Within r²SCAN, the O self-interstitial (O_i) in alpha-quartz SiO2 (in its lowest form at each charge) (remark: the supercell may bias an open shell's anisotropy; not checked against measurements) is found to have a minimum eigenvalue of the elastic dipole tensor P(q = -1), electron chemical potential at the VBM (positive for a defect that expands the host) of -2.0 eV, an intermediate principal value of the elastic dipole tensor (positive = expansive) for charge state -1, Fermi level at the VBM of 1.6 eV and a most positive principal value of the elastic dipole tensor for charge state -1, Fermi level pinned at the VBM (positive for an expansive defect) of 7.1 eV.
Within transition-state theory on r²SCAN+rVV10, the reaction Hf(NMe2)4 → Hf(NMe2)3* + NMe2* (Hf(NMe2)4 = tetrakis(dimethylamido)hafnium) at a full inhibitor layer of CF3COOH (bound by CF3COOH → C2O2F3* + ½ H2; 6.3 per nm²) on bare Ru(0001) (1.57 nm² cell, gas at 10 Pa) (remark: not checked against measurements; from a constrained structure, not a true saddle; the adsorbed precursor is ionized, so this holds only at about one per cell; the final products' energy is unknown; the inhibitors move aside, over an unknown barrier; with estimated vibrations) is found to have a log10 of the net rate per site in s⁻¹ at 150 °C, ignoring competing reactions of -64.6, a log10 of the net rate per site in s⁻¹ at 250 °C, ignoring competing reactions of -53.5 and a log10 of the net rate per site in s⁻¹ at 350 °C, ignoring competing reactions of -46.0.
Within scalar-relativistic LDA, a pair of neutral Ga and Te atoms in vacuum (lowest electronic state found, relative to the separate atoms) (remark: not checked against measurements) is found to have an interaction energy at a separation of 0.3 Å of 9700.1 eV, an interaction energy at a separation of 0.35 Å of 6530.1 eV, an interaction energy at a separation of 0.45 Å of 3253.7 eV, an interaction energy at a separation of 0.5 Å of 2324.1 eV, an interaction energy at a separation of 0.6 Å of 1283.0 eV and an interaction energy at a separation of 0.7 Å of 761.9 eV.
Within rev-vdW-DF2, FeRu2(CO)12(s) (molecular crystal, space group Aea2, 4 formula units per primitive cell) is found to have an intermolecular d_min(O···O) of 3.01 angstrom and a smallest intermolecular Ru–O separation of 3.67 angstrom.
the reaction MoCl4(g) + 2 chd(g) → Mo(s) + 2 C6H6(g) + 4 HCl(g) (chd: 1,3-cyclohexadiene) was studied in CCSD(T) with measured sublimation enthalpies, where its ΔH_298K for the reaction equals -1.08 eV.
SiMe2Cl2 adsorbed on fluorinated α-Al2O3(0001), with 15.3 bridging F per nm² (coverage 0.73 per nm², intact) was studied in r²SCAN+rVV10, where its distortion energy of the surface on adsorption equals 0.00 eV, its E(adsorbate in adsorbed geometry) − E(relaxed free adsorbate) equals 0.00 eV, its interaction energy between the distorted adsorbate and distorted surface equals -0.33 eV and its E_c^nl contribution to E_ads equals -0.26 eV.
Within PBE0-D3(BJ), the gas-phase reaction ReCl → Re + Cl (remark: a ground state's spin is unsure) is found to have a bond dissociation enthalpy at 298 K of 315.4 kJ mol⁻¹ and a ΔS of reaction at T = 298 K and p = 1 bar of 90 J/(mol K).
Within LAK on r²SCAN geometries, a Zn atom (bonded to 3 O and 1 H; to 4 O without the defect; 1.71 Å from the defect) at an O vacancy holding one H (charge +1; as H on metal; the missing O was bonded to 2 Ga and 2 Zn; nearest metals Zn at 1.8 Å, Zn at 2.0 Å, Ga at 2.5 Å, Zn at 3.0 Å and Ga at 3.0 Å) in amorphous GaZnO_x (Ga/Zn = 1/1) (remark: such values missed their lab check; a learned potential made the glass) is found to have a ⁶⁷Zn NQCC (C_Q) of -13.6 MHz.
An O atom (bonded to 1 In, 1 Ga and 1 Zn; 3.64 Å from the defect) at an O vacancy (charge +2; the missing O was bonded to 2 In and 2 Zn; nearest metals Zn at 2.3 Å, In at 2.5 Å, Zn at 3.1 Å, Ga at 3.3 Å and In at 3.3 Å) in InGaZnO4 (amorphous, low density, 5.24 g/cm³) was studied in r²SCAN (remark: such values missed their lab check; a learned potential made the glass), where its ¹⁷O quadrupole coupling constant (C_Q) equals 6.29 MHz and its asymmetry parameter η of the electric field gradient tensor equals 0.18.
monoclinic (P21/c) HfO2 with Gd on 6.25% of the cation sites and compensating vacancies on 1.56% of the O sites (clamped to the polar phase's (001) plane at +3% biaxial strain, in its own lowest orientation, one quasi-random Hf30Gd2O63 cell) was studied in r²SCAN (remark: not checked against measurements), where its shortest pseudocubic lattice parameter equals 5.125 angstrom, its second-longest pseudocubic lattice parameter equals 5.201 angstrom and its length of the longest pseudocubic cell edge equals 5.425 angstrom.
SiI(ads) on Cu(111) was studied in rev-vdW-DF2 (remark: this method missed its lab check), where its energy of formation from SiH4(g), HI(g) and H2(g) equals -1.11 eV.
Within r²SCAN+rVV10, layered hexagonal (held flat) GaN with Zn on 16.7% of the cation sites and Ta on 8.33% of the cation sites (stress-free, one quasi-random Ga36Zn8Ta4N48 cell) is found to have a mean Bader charge on Ga atoms of 1.70 e, a mean Bader charge on Zn atoms of 1.15 e, a mean Bader charge on Ta atoms of 2.55 e and a mean Bader charge on N atoms of -1.68 e.